First-principles data

- cassiterite (SnO$_2$), +3.38% shear strain between [100] and [001]: rigid-ion Morse (force field) strain energy E$_s$ 5.353 meV atom⁻¹, shear stress τ 4.239 GPa
- In$_4$O$_4$SeS in P$\bar{6}$m2, +1% biaxial strain in the (0001) plane, other dimensions held: AM05 strain energy E$_s$ 2.576 meV atom⁻¹, average of the two in-plane principal stresses (tension taken as positive) 2.557 GPa
- ordered Sn$_{0.25}$Ge$_{0.375}$Si$_{0.375}$ in Cm, +1.6% uniaxial strain along [001], other dimensions held: MACE-MPA-0 (machine-learned potential) strain energy E$_s$ 1.867 meV atom⁻¹, axial stress under uniaxial loading (tensile positive) 1.486 GPa
- ilmenite-type MgSnO3 in R-3, -1% biaxial strain in the (0001) plane: SevenNet-0+D3(BJ) (machine-learned potential) strain energy E$_s$ 2.212 meV atom⁻¹, average of the two in-plane principal stresses (tension taken as positive) -3.117 GPa
- TaW$_2$N$_3$ in P$\bar{6}$m2, +2% biaxial strain in the (0001) plane: PET-OMAD-S (machine-learned potential) strain energy E$_s$ 13.24 meV atom⁻¹, average of the two in-plane principal stresses (tension taken as positive) 10.14 GPa
- MoCo$_2$ in Fd$\bar{3}$m, -2.4% biaxial strain in the (001) plane: PBEsol (remark: doubtful) strain energy E$_s$ 21.28 meV atom⁻¹
- MgZnO2 in R-3m, -2% uniaxial strain along [1-100]: PBEsol strain energy E$_s$ 3.152 meV atom⁻¹, axial stress under uniaxial loading (tensile positive) -5.142 GPa
- ZrSiTe in P4/nmm, -3% uniaxial strain along [110]: LDA (remark: doubtful) strain energy E$_s$ 12.50 meV atom⁻¹
- rock-salt LiH, -1.6% uniaxial strain along [111]: PET-OMAD-S (machine-learned potential) strain energy E$_s$ 0.532 meV atom⁻¹, axial stress under uniaxial loading (tensile positive) -1.368 GPa
- Hf2Ti2S4TeSe3, sheet, -0.75% uniaxial strain along a shortest lattice vector: PBEsol strain energy E$_s$ 0.529 meV atom⁻¹, 2D uniaxial stress σ (positive in tension) -0.550 N/m
- Cu6Ir3Pt in P-6m2, +1.2% biaxial strain in the (0001) plane: PET-OMAD-S (machine-learned potential) strain energy E$_s$ 5.114 meV atom⁻¹, average of the two in-plane principal stresses (tension taken as positive) 5.126 GPa
- Cu$_{12}$Sn$_3$Sb in Pmm2, +1.5% biaxial strain in the (001) plane: r2SCAN (remark: doubtful) strain energy E$_s$ 1.747 meV atom⁻¹
- ordered Sn$_{0.75}$Si$_{0.25}$O$_2$ in P2, +3% uniaxial strain along [100], other dimensions held: PBEsol strain energy E$_s$ 8.183 meV atom⁻¹, axial stress under uniaxial loading (tensile positive) 8.471 GPa
- ε-Bi$_2$O$_3$, -1% biaxial strain in the (100) plane: CHGNet 0.3.0 (machine-learned potential) (remark: doubtful: it relaxed to a cell whose proportions differ from the given one's by over 8%) strain energy E$_s$ 0.878 meV atom⁻¹, average of the two in-plane principal stresses (tension taken as positive) -0.758 GPa
- zinc-blende GaSb in F$\bar{4}$3m, +0.8% uniaxial strain along [001]: PBE strain energy E$_s$ 0.308 meV atom⁻¹, axial stress under uniaxial loading (tensile positive) 0.424 GPa
- BaPbTi2O6 in Amm2, +1.6% uniaxial strain along [001], other dimensions held: MACE-MPA-0 (machine-learned potential) strain energy E$_s$ 1.405 meV atom⁻¹, axial stress under uniaxial loading (tensile positive) 2.036 GPa
- Ge$_2$Bi$_2$Te$_5$ in Cm, +2% biaxial strain in the (100) plane: PET-OMat-S (machine-learned potential) strain energy E$_s$ 5.790 meV atom⁻¹, average of the two in-plane principal stresses (tension taken as positive) 1.284 GPa
- ordered Mg$_{0.25}$Cd$_{0.5}$Zn$_{0.125}$Hg$_{0.125}$Te in Imm2, +2% biaxial strain in the (001) plane: CHGNet 0.3.0 (machine-learned potential) strain energy E$_s$ 0.955 meV atom⁻¹, average of the two in-plane principal stresses (tension taken as positive) 0.224 GPa
- NbWMo$_2$S$_8$ in Cm, +2.4% uniaxial strain along [010], other dimensions held: GFN1-xTB (tight binding) strain energy E$_s$ 4.456 meV atom⁻¹, axial stress under uniaxial loading (tensile positive) 3.424 GPa
- SnSi7 in P-43m, +1% biaxial strain in the (001) plane: optB88-vdW strain energy E$_s$ 2.011 meV atom⁻¹, average of the two in-plane principal stresses (tension taken as positive) 1.433 GPa
- K$_2$NaAlF$_6$ in Fm$\bar{3}$m, +2% biaxial strain in the (111) plane, other dimensions held: PBEsol strain energy E$_s$ 3.587 meV atom⁻¹, average of the two in-plane principal stresses (tension taken as positive) 2.027 GPa
- 3R-MoS$_2$, -1% uniaxial strain along [0001]: PBE+D3(BJ) strain energy E$_s$ 0.453 meV atom⁻¹, axial stress under uniaxial loading (tensile positive) -0.603 GPa
- NiPt in P-6m2, +1.2% uniaxial strain along [0001]: PET-OMat-S (machine-learned potential) strain energy E$_s$ 1.450 meV atom⁻¹, axial stress under uniaxial loading (tensile positive) 2.875 GPa
- ordered K$_{0.5}$Na$_{0.5}$Cl in P$\bar{3}$m1, +1.5% biaxial strain in the (0001) plane, other dimensions held: PET-OMat-S (machine-learned potential) strain energy E$_s$ 1.685 meV atom⁻¹, average of the two in-plane principal stresses (tension taken as positive) 0.629 GPa